{"compound": "gaseous Sc(NH2)2", "system": "name: diamidoscandium", "method": "ωB97M-V//ωB97X-D3(BJ)", "proportion of Sc 4s character in the extra electron's orbital in the optimised anion structure [%]": 61, "proportion of Sc 3d character in the extra electron's orbital in the optimised anion structure [%]": 15, "excess-electron MO fraction outside the free atoms' occupied AO shells (optimized anion) [%]": 19, "r.m.s. radius of the attached electron's orbital in the geometry-optimised anion [Å]": 2.6}
{"compound": "gaseous ScI", "system": "name: scandium monoiodide", "method": "ωB97M-V//ωB97X-D3(BJ)", "proportion of Sc 4s character in the extra electron's orbital in the optimised anion structure [%]": 79, "proportion of I 5p character in the extra electron's orbital in the optimised anion structure [%]": 4, "excess-electron MO fraction outside the free atoms' occupied AO shells (optimized anion) [%]": 14, "r.m.s. radius of the attached electron's orbital in the geometry-optimised anion [Å]": 2.6}
{"compound": "gaseous ScS", "system": "name: scandium monosulfide", "method": "ωB97M-V//ωB97X-D3(BJ)", "proportion of Sc 4s character in the extra electron's orbital in the optimised anion structure [%]": 75, "proportion of Sc 3d character in the extra electron's orbital in the optimised anion structure [%]": 9, "excess-electron MO fraction outside the free atoms' occupied AO shells (optimized anion) [%]": 12, "r.m.s. radius of the attached electron's orbital in the geometry-optimised anion [Å]": 2.3}